| formula | space group | method | remark | formation energy referenced to the Pm-3m phases of Sr3CaO4 and Ba3CaO4 [meV per atom] |
|---|---|---|---|---|
| ordered Ba0.5Sr0.25Ca0.25O | P4/mmm | LDA | doubtful: the cell and its end members may not have kept one structure | 35.19 |